DFT results

Formula  Space group  System  Theory  Remark  Interatomic distance from Ti to each of its 3 nearest C among the neighbours of Ti and of its original site [angstrom]  Longitudinal force constant between Ti and each of the 3 nearest C atoms neighboring it or its starting site [eV/Å²]  Interatomic distance from Ti to each of its 3 nearest Si among the neighbours of Ti and of its original site [angstrom]  Longitudinal force constant between Ti and each of the 3 nearest Si atoms neighboring it or its starting site [eV/Å²]  Interatomic distance between Ti and the 4th nearest of the silicon atoms neighboring it or its starting position [angstrom]  Ti–Si stretching force constant for the 4th nearest Si among the neighbors of Ti and of its initial site [eV/Å²]
3C-CSi  F-43m  titanium-on-carbon substitution, charge +1, 1 unpaired electron, Ti relaxed off the site, like an interstitial beside a vacancy  HSE  from a small supercell, whose images affect the defect strongly  2.15  6.6  2.27  15.4  2.95  -0.2